Computed values

Compound	Symmetry	Case	Theory	Remark	E_surf [J/m²]
C40 CrSi2	P6222	(0001) surface, 8.5 Å film	GGA-PBE	doubtful	1.9
ordered PbS0.5Te0.5	R-3m, No. 166	(11-20) face, 4.4-Å-thick slab	r²SCAN	-	0.2
TaWO4	Cmmm	(010) surface, 14.2 Å film	LDA	doubtful: it includes the strain energy of another functional's geometry	1.6
tetragonal WSi2	I4/mmm	(110) surface, 11.4 Å film	GGA-PBEsol	-	2.6